## tetragonal SRO [No. 140], +2.4% [110] uniaxial strain
vdW-DF-C09 results
magnetic moment: 0.15 μB per atom
observed: unstrained SrRuO3 (perovskite): saturation moment per atom 0.32 μB (approximate, ground state)